Calculated properties

With Tersoff (force field), we obtain for SiGe7 (Amm2) (+1% uniaxial strain along [010]) a lowest Γ-point phonon frequency excluding acoustic modes (imaginary reported as negative) of 109.7 cm^-1.